| Formula | Symmetry | Theory | Result |
|---|---|---|---|
| Na3Sr2TcO6 | C2/m | r2SCAN meta-GGA | per-atom electron population of the occupied Tc(4d) states 4.6; centre of gravity of the occupied Tc 4d states with respect to the top of the valence band -4.02 eV; per-atom electron population of the occupied O(2p) states 5.2; centre of gravity of the occupied O 2p states with respect to the top of the valence band -2.93 eV |
| CaRh6Sn3Si | P-6m2 | r2SCAN meta-GGA | per-atom electron population of the occupied Si(3p) states 2.6; silicon 3p band centre (filled states only, Fermi level at zero) -4.39 eV |
| orthorhombic Ag₃AuIn | Pnma | r2SCAN meta-GGA | per-atom electron population of the occupied Ag(4d) states 9.8; silver 4d band centre (filled states only, Fermi level at zero) -4.90 eV; per-atom electron population of the occupied Au(5d) states 9.7; gold 5d band centre (filled states only, Fermi level at zero) -4.56 eV; per-atom electron population of the occupied In(5s) states 1.3; indium 5s band centre (filled states only, Fermi level at zero) -5.91 eV |
| ZnSn(BO3)2 | R-3 | r2SCAN meta-GGA | per-atom electron population of the occupied B(2p) states 1.0; centre of gravity of the occupied B 2p states with respect to the top of the valence band -4.69 eV; per-atom electron population of the occupied O(2p) states 5.0; centre of gravity of the occupied O 2p states with respect to the top of the valence band -3.07 eV |
| monoclinic La₃Y₂NpN₆ | C2/m | r2SCAN meta-GGA | per-atom electron population of the occupied Np(6d) states 1.7; neptunium 6d band centre (filled states only, Fermi level at zero) -3.17 eV; per-atom electron population of the occupied Np(5f) states 3.8; neptunium 5f band centre (filled states only, Fermi level at zero) -1.28 eV; per-atom electron population of the occupied N(2p) states 4.0; nitrogen 2p band centre (filled states only, Fermi level at zero) -2.79 eV |
| orthorhombic Ba₃ThS₇ | Imm2 | r²SCAN+rVV10 | per-atom electron population of the occupied Ba(5p) states 6.0; centre of gravity of the occupied Ba 5p states with respect to the top of the valence band -11.84 eV; per-atom electron population of the occupied Th(6d) states 2.3; per-atom electron population of the occupied Th(5f) states 0.7; centre of gravity of the occupied Th 5f states with respect to the top of the valence band -1.05 eV; per-atom electron population of the occupied S(3p) states 4.8 |
| monoclinic Y₅O₄(TeO₃)₂Br₃ | C2/m | r2SCAN meta-GGA | per-atom electron population of the occupied Y(4d) states 1.2; centre of gravity of the occupied Y 4d states with respect to the top of the valence band -2.35 eV; per-atom electron population of the occupied Te(5s) states 1.3; centre of gravity of the occupied Te 5s states with respect to the top of the valence band -8.19 eV; per-atom electron population of the occupied Te(5p) states 1.9; centre of gravity of the occupied Te 5p states with respect to the top of the valence band -4.30 eV |
| ScCu6Zn6 | Immm | r2SCAN meta-GGA | per-atom electron population of the occupied Sc(3d) states 2.1; scandium 3d band centre (filled states only, Fermi level at zero) -1.92 eV; per-atom electron population of the occupied Cu(3d) states 9.8; copper 3d band centre (filled states only, Fermi level at zero) -3.30 eV; per-atom electron population of the occupied Zn(3d) states 10; zinc 3d band centre (filled states only, Fermi level at zero) -7.53 eV |
| orthorhombic In₅Ge | Cmmm | r2SCAN meta-GGA | per-atom electron population of the occupied Ge(4p) states 2.5; germanium 4p band centre (filled states only, Fermi level at zero) -2.92 eV |
| triclinic C₁₃H₁₂ClNO₂ | P1̄ | r²SCAN+rVV10 | per-atom electron population of the occupied C(2p) states 2.7; centre of gravity of the occupied C 2p states with respect to the top of the valence band -4.79 eV; per-atom electron population of the occupied H(1s) states 0.7; centre of gravity of the occupied H 1s states with respect to the top of the valence band -5.05 eV; per-atom electron population of the occupied O(2p) states 4.5; centre of gravity of the occupied O 2p states with respect to the top of the valence band -3.95 eV |
| IrPd5Al6 | Immm | r2SCAN meta-GGA | per-atom electron population of the occupied Ir(5d) states 8.3; iridium 5d band centre (filled states only, Fermi level at zero) -3.50 eV; per-atom electron population of the occupied Pd(4d) states 9.4; palladium 4d band centre (filled states only, Fermi level at zero) -4.19 eV; per-atom electron population of the occupied Al(3p) states 2.2; aluminum 3p band centre (filled states only, Fermi level at zero) -4.57 eV |
| trigonal KAgGeF₆ | P312 | r2SCAN meta-GGA | per-atom electron population of the occupied Ge(4p) states 0.7; centre of gravity of the occupied Ge 4p states with respect to the top of the valence band -5.92 eV; per-atom electron population of the occupied F(2p) states 5.6; centre of gravity of the occupied F 2p states with respect to the top of the valence band -3.92 eV |